Simulation summary

Compound & Case & Method & Isotropic ¹⁷O hyperfine constant A$_{iso}$ [MHz] & Anisotropic ¹⁷O hyperfine coupling constant b (A∥ = a + 2b) [MHz] & ¹⁷O NQCC [MHz] & η & Local spin population from Voronoi analysis [electrons] & PAW-sphere s spin population of the atom [electrons] \\
\hline
baddeleyite-type HfO$_{2}$ & $\mathrm{Ta_{Hf}}$-$\mathrm{Sc_{Hf}}$ complex, charge -1, spin 1/2, about C1 symmetry, nucleus: O with 1 Hf at 2.01 Å, 1 Ta at 2.02 Å and 1 Sc at 2.15 Å, 2.02 Å from the atom with the most spin & HSE06 & 4.69 & -3.80 & -1.64 & 0.76 & 0.039 & -0.001 \\